[SCAN+rVV10] ordered MgBiAs₀.₅P₀.₅ [C2]: electron band mass = 0.16 mₑ
[DFT (PBEsol)] GaLi₂Mg₂O₆Tl [C2]: electron band mass = 0.30 mₑ
[PBEsol+D3(BJ)] MgCdZn2TeS3 [Cm]: electron band mass = 0.15 mₑ
[HISS] ordered Hg₀.₅Zn₀.₅BeSSe [Cmm2]: electron band mass = 0.21 mₑ
[DFT (PBEsol)] Mg3NBi [Pm-3m]: electron band mass = 0.20 mₑ
[TASK] Cs₂Pd₂RbS₄Tl [Cm] (remark: doubtful): electron band mass = 1.45 mₑ
[DFT (LDA)] AgAlS₄Zn₂ [I-42m]: electron band mass = 0.19 mₑ
[DFT (r2SCAN)] CdSnSSe [P-6m2] (remark: doubtful: the gap is so narrow that the bands may be inverted): electron band mass = 0.10 mₑ
[DFT (PBEsol)] As₂CaO₈Sn [C2/m]: electron band mass = 0.44 mₑ
[DFT (PBEsol)] ordered Rb₀.₆Na₀.₄I [Immm]: electron band mass = 0.29 mₑ
[DFT (r2SCAN)] RbNa2AgS2 [Pnnm]: electron band mass = 0.52 mₑ
[DFT (LDA)] B₇NP₆ [I-4m2]: electron band mass = 0.33 mₑ
[DFT (LDA)] AuI₄Li₂Na [I-42m]: electron band mass = 0.30 mₑ
[HSE06+D3(BJ)] MgGa2Te4 [R-3m]: electron band mass = 0.11 mₑ
[MS-PBEl] ordered Cs₀.₅K₀.₅AgTe [P-3m1]: electron band mass = 0.08 mₑ
[TM] In₂NaSbTe₂ [I-4m2]: electron band mass = 0.10 mₑ
[DFT (LDA)] Cs3AgAuCl2Br3 [I4mm]: electron band mass = 0.34 mₑ
[DFT (r2SCAN)] AsAuNaRb [Ama2]: electron band mass = 0.41 mₑ
[M06-SX] CdHg₂S₂Se [R3m]: electron band mass = 0.07 mₑ
[DFT (PBEsol)] zinc titanium nitride [I-42d]: electron band mass = 0.70 mₑ
[r2SCAN+D4] BiCaO₆SbSr [R3]: electron band mass = 0.54 mₑ
[DFT (PBEsol)] ordered Mg₀.₅Zn₀.₅PtO₃ [R3]: electron band mass = 1.50 mₑ
[r2SCAN+D4] Ag₂Se₃Si [Cmc2₁]: electron band mass = 0.15 mₑ
[optB88-vdW] GePt₃Si₂Zr₃ [Imm2] (remark: doubtful): electron band mass = 1.15 mₑ